Calculated properties

CuITe₂ [P2₁/c, #14], shear strain of +6.75% between the [001] and [010] directions | HSE | calculated bandgap energy 1.40 eV; vs expt.: unstrained CuITe2 (P21/c): optical gap = 1.2 eV (single crystal, 298 K, spectral reflectance)
Li8SiO6 [P63cm] | GGA-PBE | calculated bandgap energy 5.08 eV
GaN | r2SCAN0 | calculated bandgap energy 4.22 eV; vs expt.: band gap = 3.5 eV (hexagonal, 0 K)
TaW2N3 [P-6m2], -1% biaxial strain in the (0001) plane | GGA-PBEsol | calculated bandgap energy 0.00 eV